DFT results

DFT-r2SCAN gives PbScZr in P4/nmm an enthalpy of formation of -0.48 eV/atom. DFT-r2SCAN predicts that Sr2Ti6O13 in C2/m has an enthalpy of formation of -3.35 eV/atom. DFT-HSE06 gives MnO<sub>5</sub>V<sub>2</sub> in Cmcm an enthalpy of formation of -2.46 eV/atom. r2SCAN+rVV10 predicts that Ca2HfO4 in Pbam has an enthalpy of formation of -3.60 eV/atom. r2SCAN+rVV10 predicts that (NH<sub>3</sub>OH)<sub>2</sub>C<sub>4</sub>O<sub>4</sub>N<sub>10</sub>·H<sub>2</sub>O in P2<sub>1</sub> has an enthalpy of formation of -0.11 eV/atom. r2SCAN+rVV10 gives LiCdBO<sub>3</sub> (lithium cadmium borate) in P-1 an enthalpy of formation of -2.17 eV/atom. DFT-r2SCAN predicts that Pr<sub>3</sub>RuSi<sub>3</sub> in C2/m has an enthalpy of formation of -0.80 eV/atom. DFT-r2SCAN gives rosiaite-type strontium metaantimonate an enthalpy of formation of -2.07 eV/atom. r2SCAN+rVV10 predicts that Cu<sub>4</sub>GeP<sub>8</sub> in I4<sub>1</sub>/a has an enthalpy of formation of -0.15 eV/atom. DFT-r2SCAN gives BeHgN<sub>4</sub>Si<sub>2</sub> in I-4 an enthalpy of formation of -0.68 eV/atom. DFT-r2SCAN gives Ti4V2Ge5 in Ibam an enthalpy of formation of -0.65 eV/atom. DFT-r2SCAN gives HgRh<sub>2</sub>S<sub>4</sub> in Fd-3m an enthalpy of formation of -0.54 eV/atom. DFT-HSE06 predicts that GeTe<sub>4</sub>Zn<sub>2</sub> in I-4 has an enthalpy of formation of -0.36 eV/atom. PBE0 predicts that CoO<sub>32</sub>Zr<sub>15</sub> in P1 has an enthalpy of formation of -3.39 eV/atom. DFT-PBEsol gives PrIr3B2 in P6/mmm an enthalpy of formation of -0.62 eV/atom. DFT-r2SCAN gives B2 YIn in Pm-3m an enthalpy of formation of -0.60 eV/atom.